formula  symmetry  theory  result
TaTiRh4Al6  I4/mmm  PBEsol  density of states within about 0.4 eV of the Fermi level 0.354 states/eV per atom; shear modulus (Hill average) 97.26 GPa; Young's modulus (Hill average) 247.3 GPa; highest zone-centre vibration of the computed cell 397.8 cm⁻¹; energy of mixing from TiRh2Al3 and TaRh2Al3 in the P4/mmm structure -8.962 meV/atom; Poisson's ratio (Hill average) 0.271
Ba₂Sr₂InGa₃Al₄  I4mm  optB86b-vdW  density of states within about 0.4 eV of the Fermi level 0.378 states/eV per atom